Calculated properties

Cr5BeB4 in No. 83; r2SCAN; magnetic moment 0.0 μB per atom
Ba4Bi2O9 in No. 2; r2SCAN; magnetic moment 0.0 μB per atom
CePd2GaSi in No. 129; r2SCAN (remark: the magnetic order is undecided); magnetic moment 0.0 μB per atom
BaNb2O3(PO4)2 in No. 166; r2SCAN; magnetic moment 0.0 μB per atom
Sc3Co2 in No. 12; r2SCAN; magnetic moment 0.0 μB per atom
Li2B12H12 in No. 202; r2SCAN; magnetic moment 0.0 μB per atom
CuZn2AlSe4 in No. 8; r2SCAN; magnetic moment 0.0 μB per atom
Cu3V2O8 in P-1; HSE06 (remark: the magnetic order is undecided); magnetic moment 0.0 μB per atom
BiSbTe in No. 62; HSEsol; magnetic moment 0.0 μB per atom
Zr3Si2 in P4/mbm; r2SCAN; magnetic moment 0.0 μB per atom
Zn3Te2Se in No. 9; r²SCAN+rVV10; magnetic moment 0.0 μB per atom
α-Al2O3 in No. 167; HSE06; magnetic moment 0.0 μB per atom
CdBeS2 in No. 33; r²SCAN+rVV10; magnetic moment 0.0 μB per atom
MgZrO3 in No. 148; r2SCAN; magnetic moment 0.0 μB per atom
Ti2Mn3Ge in No. 194; r2SCAN (remark: the magnetic order is undecided); magnetic moment 0.2 μB per atom
Y2CuSe in No. 63; r2SCAN; magnetic moment 0.0 μB per atom
MgTi4N5 in No. 12; r2SCAN; magnetic moment 0.0 μB per atom
Cu2Au5 in No. 15; r2SCAN; magnetic moment 0.0 μB per atom
Sc3MgIn4 in No. 139; r2SCAN (remark: the magnetic order is undecided); magnetic moment 0.1 μB per atom
LiMnIrH6 in No. 8; r2SCAN; magnetic moment 0.0 μB per atom
Ni5GeO4(BO3)2 in No. 62; r²SCAN+U; magnetic moment 0.0 μB per atom
Li2BaTe2 in No. 164; r2SCAN; magnetic moment 0.0 μB per atom
Magnéli phase V7O13; HSE06; magnetic moment 0.5 μB per atom
Rb2P2S6 in Immm; r²SCAN+rVV10; magnetic moment 0.0 μB per atom
ordered Mg0.5Zn0.5S in No. 115; HSE06; magnetic moment 0.0 μB per atom
V2OF8 in No. 13; HSE06; magnetic moment 0.0 μB per atom
Ti4Os5Al in No. 123; r2SCAN; magnetic moment 0.0 μB per atom
V3W3Si2 in Pmm2; r²SCAN+rVV10; magnetic moment 0.0 μB per atom
Hf2Co17 in No. 166; r2SCAN; magnetic moment 1.5 μB per atom
orthorhombic MnAl6; r2SCAN; magnetic moment 0.0 μB per atom
La3SiSb in Pnma; r²SCAN+rVV10 (remark: the magnetic order is undecided); magnetic moment 0.2 μB per atom
BaO3 in No. 41; r2SCAN; magnetic moment 0.0 μB per atom